First-principles data

formula  space group  theory  result
Hg3H2As2O8  C2/c  r²SCAN+rVV10  stiffness matrix element C11 56.2 GPa; stiffness matrix element C12 27.4 GPa; stiffness matrix element C13 50.9 GPa; stiffness matrix element C22 50.0 GPa; stiffness matrix element C23 40.1 GPa; stiffness matrix element C33 225 GPa
MgCo3B2  P6/mmm  DFT-r2SCAN  stiffness matrix element C11 341 GPa; stiffness matrix element C12 149 GPa; stiffness matrix element C13 132 GPa; stiffness matrix element C33 458 GPa; stiffness matrix element C44 154 GPa
LaCu2O4  C2/c  DFT-r2SCAN  stiffness matrix element C44 53.9 GPa; stiffness matrix element C55 53.7 GPa; stiffness matrix element C66 51.4 GPa; stiffness matrix element C15 -26.3 GPa; stiffness matrix element C25 -4.4 GPa; stiffness matrix element C35 18.9 GPa
Zr3RhCu2  Cmmm  DFT-r2SCAN  stiffness matrix element C44 42.6 GPa; stiffness matrix element C55 51.4 GPa; stiffness matrix element C66 22.6 GPa
MgTiAuZn  F-43m  DFT-r2SCAN  stiffness matrix element C11 136 GPa; stiffness matrix element C12 99.9 GPa; stiffness matrix element C44 77.8 GPa
CuAlTeSe  I212121  DFT-r2SCAN  stiffness matrix element C11 84.0 GPa; stiffness matrix element C12 48.5 GPa; stiffness matrix element C13 50.4 GPa; stiffness matrix element C22 88.4 GPa; stiffness matrix element C23 50.8 GPa; stiffness matrix element C33 86.9 GPa
Y5Al2As  I4/mcm  DFT-r2SCAN  stiffness matrix element C11 109 GPa; stiffness matrix element C12 11.5 GPa; stiffness matrix element C13 50.5 GPa; stiffness matrix element C33 68.2 GPa; stiffness matrix element C44 40.7 GPa; stiffness matrix element C66 30.5 GPa
Sr2PtZnN  P21/m  DFT-r2SCAN  stiffness matrix element C46 4.0 GPa
PtSiSb  Pbca  DFT-r2SCAN  stiffness matrix element C11 310 GPa; stiffness matrix element C12 76.2 GPa; stiffness matrix element C13 52.9 GPa; stiffness matrix element C22 278 GPa; stiffness matrix element C23 73.4 GPa; stiffness matrix element C33 233 GPa
Ba(ClO4)2·3H2O  P63/m  DFT-r2SCAN  stiffness matrix element C11 46.4 GPa; stiffness matrix element C12 21.2 GPa; stiffness matrix element C13 12.9 GPa; stiffness matrix element C33 61.4 GPa; stiffness matrix element C44 5.5 GPa
K3ReO2(CN)4  P-1  DFT-r2SCAN  stiffness matrix element C44 9.9 GPa; stiffness matrix element C55 9.2 GPa; stiffness matrix element C66 6.9 GPa; stiffness matrix element C14 -1.6 GPa; stiffness matrix element C15 2.8 GPa; stiffness matrix element C16 3.0 GPa
Cr2TiO5  C2/c  r²SCAN+U  stiffness matrix element C46 0.9 GPa
CsSiTe3  Cc  r²SCAN+rVV10  stiffness matrix element C44 7.9 GPa; stiffness matrix element C55 3.8 GPa; stiffness matrix element C66 10.5 GPa; stiffness matrix element C15 0.2 GPa; stiffness matrix element C25 -0.3 GPa; stiffness matrix element C35 -3.8 GPa
GaAl3As4  P-43m  DFT-r2SCAN  stiffness matrix element C11 117 GPa; stiffness matrix element C12 54.1 GPa; stiffness matrix element C44 58.5 GPa
SrCa3Ag8  R3m  DFT-r2SCAN  stiffness matrix element C11 82.2 GPa; stiffness matrix element C12 47.1 GPa; stiffness matrix element C13 44.6 GPa; stiffness matrix element C33 80.0 GPa; stiffness matrix element C44 13.2 GPa; stiffness matrix element C14 -3.2 GPa
MgZrPd2Al2  P-3m1  DFT-r2SCAN  stiffness matrix element C11 220 GPa; stiffness matrix element C12 107 GPa; stiffness matrix element C13 72.2 GPa; stiffness matrix element C33 158 GPa; stiffness matrix element C44 37.9 GPa; stiffness matrix element C14 -5.6 GPa
Co7Pt3  C2/m  DFT-r2SCAN  stiffness matrix element C46 -8.4 GPa
LiP  P21/c  DFT-r2SCAN  stiffness matrix element C11 79.0 GPa; stiffness matrix element C12 26.4 GPa; stiffness matrix element C13 22.3 GPa; stiffness matrix element C22 90.4 GPa; stiffness matrix element C23 22.3 GPa; stiffness matrix element C33 73.9 GPa
LaMgRh2  P4/mmm  DFT-r2SCAN  stiffness matrix element C11 138 GPa; stiffness matrix element C12 82.9 GPa; stiffness matrix element C13 80.8 GPa; stiffness matrix element C33 170 GPa; stiffness matrix element C44 34.2 GPa; stiffness matrix element C66 63.1 GPa
CuIn2SeS3  P1  DFT-r2SCAN  stiffness matrix element C45 -0.4 GPa; stiffness matrix element C46 -0.2 GPa; stiffness matrix element C56 -0.7 GPa
BaRh2In5  Immm  DFT-r2SCAN  stiffness matrix element C44 25.1 GPa; stiffness matrix element C55 27.8 GPa; stiffness matrix element C66 40.8 GPa
La2IrAgZn  P21/m  DFT-r2SCAN  stiffness matrix element C44 12.4 GPa; stiffness matrix element C55 23.4 GPa; stiffness matrix element C66 23.0 GPa; stiffness matrix element C15 4.4 GPa; stiffness matrix element C25 -1.5 GPa; stiffness matrix element C35 1.1 GPa
C6H12Cl6N8O2P6  P-1  r²SCAN+rVV10  stiffness matrix element C44 4.8 GPa; stiffness matrix element C55 8.9 GPa; stiffness matrix element C66 3.8 GPa; stiffness matrix element C14 -0.5 GPa; stiffness matrix element C15 -0.7 GPa; stiffness matrix element C16 0.8 GPa
Ge3SiO8  P3221  DFT-r2SCAN  stiffness matrix element C11 67.7 GPa; stiffness matrix element C12 22.5 GPa; stiffness matrix element C13 25.0 GPa; stiffness matrix element C33 113 GPa; stiffness matrix element C44 40.3 GPa; stiffness matrix element C14 -3.0 GPa